Calculated properties

Q: What does r2SCAN+rVV10//rev-vdW-DF2 give for the reaction Ru(hfac)2* → Ru(hfac)* + hfac* on Ru(0001) (hfac: hexafluoroacetylacetonate) (remark: this method puts whole depositions too far uphill)?
A: The reaction energy (each species adsorbed separately) is 0.41 eV.